DFT results

formula & space group & method & result \\
\hline
Ag3TaTe4 & P-43m & r2SCAN+rVV10 & calculated density 6.57 g cm⁻³; ΔE vs. competing phases 0 meV per atom; cohesive energy of the solid 3.70 eV/atom \\
Ti-Fe-In compound Ti$_6$Fe$_5$In$_2$ & No. 65 & r²SCAN & calculated density 6.65 g cm⁻³; ΔE vs. competing phases 50 meV per atom; cohesive energy of the solid 4.51 eV/atom; electronic density of states at the Fermi level N(E$_F$) 0.64 per eV per atom \\